Computed values

When HfNiSi3Zr (Amm2, #38) (using the ZrTiNiSi3 cell parameters) is calculated with PET-OMat-S (machine-learned potential), the lowest optical phonon at the zone centre (negative if imaginary) is 136.9 cm⁻¹.

When GaHg3Sr (I4mm, #107) (+1.5% strain along the [100] axis, no transverse cell relaxation) is calculated with r2SCAN, the lowest optical phonon at the zone centre (negative if imaginary) is 20.93 cm⁻¹.